Task: estimate the r²SCAN result for α-MoGe2.
Answer: average Bader charge of Mo 0.44 e and average Bader charge of Ge -0.22 e

Q: What does r²SCAN give for tetragonal Ti5Mn4Ru in No. 123?
A: The average Bader charge of Ti is 1.16 e, the average Bader charge of Mn is -1.07 e and the average Bader charge of Ru is -1.55 e.

Q: What does r²SCAN+U give for Mn4OF8 in Cc?
A: The average Bader charge of Mn is 1.81 e, the average Bader charge of O is -1.08 e and the average Bader charge of F is -0.77 e.

Q: What does r²SCAN give for monoclinic La2RuSi2 in No. 12?
A: The average Bader charge of La is 1.27 e, the average Bader charge of Ru is -1.13 e and the average Bader charge of Si is -0.71 e.

Task: estimate the r²SCAN+rVV10 result for Fr2RbAsCl6 in Fm-3m.
Answer: average Bader charge of Fr 0.90 e, average Bader charge of Rb 0.84 e, average Bader charge of As 1.39 e and average Bader charge of Cl -0.67 e

Q: What does r²SCAN+U give for tetragonal SrCeTi2O6 in No. 121?
A: The average Bader charge of Sr is 1.61 e, the average Bader charge of Ce is 2.14 e, the average Bader charge of Ti is 2.22 e and the average Bader charge of O is -1.36 e.

Q: What does r²SCAN give for Co4Rh in I4/m?
A: The average Bader charge of Co is 0.14 e and the average Bader charge of Rh is -0.56 e.

Q: What does r²SCAN give for hexagonal RhAl6Si2 in No. 189?
A: The average Bader charge of Rh is -4.44 e, the average Bader charge of Al is 1.60 e and the average Bader charge of Si is -2.57 e.

Task: estimate the r²SCAN result for cubic MoCr4Ga in No. 216.
Answer: average Bader charge of Mo 0.00 e, average Bader charge of Cr 0.02 e and average Bader charge of Ga -0.07 e

Task: estimate the r²SCAN result for trigonal Ti3VIr2 in No. 164.
Answer: average Bader charge of Ti 1.37 e, average Bader charge of V 0.31 e and average Bader charge of Ir -2.21 e

Q: What does r²SCAN+rVV10 give for CaAg2Bi2 in Cmcm?
A: The average Bader charge of Ca is 1.37 e, the average Bader charge of Ag is -0.17 e and the average Bader charge of Bi is -0.51 e.

Q: What does r²SCAN give for tetragonal Sr2MgPd4Sn3 in No. 115?
A: The average Bader charge of Sr is 1.42 e, the average Bader charge of Mg is 1.47 e, the average Bader charge of Pd is -1.11 e and the average Bader charge of Sn is 0.04 e.